First-principles data

## monoclinic Sr<sub>2</sub>CoTeO<sub>6</sub> (#14), neutral missing O atom, O-rich
r2SCAN+U results
formation energy: 3.64 eV

## monoclinic CuGaTeS (#9), neutral missing S atom, S-rich
DFT-r2SCAN results
formation energy: 2.92 eV

## orthorhombic Ba<sub>3</sub>Ag<sub>4</sub>Sn<sub>4</sub> (#71), neutral missing Sn atom, Sn-rich
DFT-r2SCAN results
formation energy: 1.56 eV

## orthorhombic MnZr<sub>2</sub>N<sub>3</sub> (#71), neutral missing N atom, N-rich
DFT-r2SCAN results
formation energy: 1.79 eV

## hexagonal Sr<sub>2</sub>Mg<sub>12</sub>Pt<sub>7</sub> (#174), neutral missing Mg atom, Mg-rich
DFT-r2SCAN results
formation energy: 1.89 eV

## Ba7CaMn4Fe4O24 (R3m), neutral O vacancy, O-rich
DFT-r2SCAN results
formation energy: 0.50 eV

## Hf2SnN MAX phase (P63/mmc), neutral N vacancy, N-rich
DFT-r2SCAN results
formation energy: 3.26 eV

## Mg2Ga2Se3S2 (P-3m1), neutral Ga vacancy, Ga-rich
r2SCAN+rVV10 results
formation energy: 3.78 eV

## tetragonal BaAuSn<sub>3</sub> (#107), neutral missing Sn atom, Sn-rich
DFT (LDA) results
formation energy: 1.13 eV

## monoclinic HfO2 (P21/c), neutral O vacancy, O-rich
DFT-r2SCAN results
formation energy: 6.77 eV

## hexagonal K<sub>3</sub>YSi<sub>2</sub>O<sub>7</sub> (#193), neutral missing O atom, O-rich
DFT-r2SCAN results
formation energy: 5.93 eV

## orthorhombic La<sub>2</sub>WN<sub>3</sub> (#71), neutral missing N atom, N-rich
DFT-r2SCAN results
formation energy: 2.63 eV

## FeCo6Al5 (Cmmm), neutral Co vacancy, Co-rich
DFT-r2SCAN results
formation energy: 1.52 eV

## TlAgTe (Pnma), neutral Te vacancy, Te-rich
r2SCAN+rVV10 results
formation energy: 1.92 eV

## rhombohedral Zr<sub>3</sub>Pd<sub>4</sub> (#148), neutral missing Pd atom, Pd-rich
DFT-r2SCAN results
formation energy: 1.49 eV

## hexagonal LuAuAl (#189), neutral missing Al atom, Al-rich
DFT-PBEsol results
formation energy: 1.99 eV

## olivine magnesium manganese orthosilicate, neutral missing O atom, O-rich
r2SCAN+U results
formation energy: 6.11 eV

## orthorhombic CsLaZnTe<sub>3</sub> (#63), neutral missing Zn atom, Zn-rich
r2SCAN+rVV10 results
formation energy: 2.31 eV

## monoclinic Ca<sub>5</sub>Ge<sub>3</sub>O<sub>11</sub> (#12), neutral missing O atom, O-rich
DFT-HSE06 results
formation energy: 3.43 eV

## SrSiTeO6 (P312), neutral O vacancy, O-rich
r2SCAN+rVV10 results
formation energy: 3.23 eV

## monoclinic tantalum(IV) oxide (#14), neutral missing O atom, O-rich
DFT-r2SCAN results
formation energy: 5.96 eV

## orpiment (As2S3) (P21/c), neutral As vacancy, As-rich
r2SCAN+rVV10 results
formation energy: 1.55 eV

## triclinic La<sub>2</sub>W<sub>19</sub>O<sub>57</sub> (#2), neutral missing O atom, O-rich
DFT-r2SCAN results
formation energy: 3.72 eV

## tetragonal LiCd<sub>2</sub>GaTe<sub>4</sub> (#82), neutral missing Cd atom, Cd-rich
r2SCAN+rVV10 results
formation energy: 2.69 eV

## tetragonal PbLa<sub>2</sub>Se<sub>4</sub> (#122), neutral missing La atom, La-rich
r2SCAN+rVV10 results
formation energy: 7.98 eV

## tetragonal AlIr<sub>2</sub>O<sub>6</sub> (#136), neutral missing O atom, O-rich
DFT-r2SCAN results
formation energy: 3.74 eV

## orthorhombic Cr<sub>2</sub>Rh<sub>3</sub> (#63), neutral missing Rh atom, Rh-rich
r2SCAN+rVV10 results
formation energy: 2.23 eV

## cubic PtInSn (#216), neutral missing Sn atom, Sn-rich
DFT-r2SCAN results
formation energy: 1.54 eV

## zinc orthosilicate-II, neutral missing Zn atom, Zn-rich
DFT-r2SCAN results
formation energy: 7.22 eV

## monoclinic ZnZr<sub>6</sub>N<sub>3</sub> (#11), neutral missing N atom, N-rich
DFT-r2SCAN results
formation energy: 4.04 eV

## tetragonal Cd<sub>4</sub>TeSe<sub>3</sub> (#121), neutral missing Cd atom, Cd-rich
r2SCAN+rVV10 results
formation energy: 3.29 eV

## monoclinic BaHf<sub>4</sub>N<sub>6</sub> (#11), neutral missing N atom, N-rich
DFT-r2SCAN results
formation energy: 4.11 eV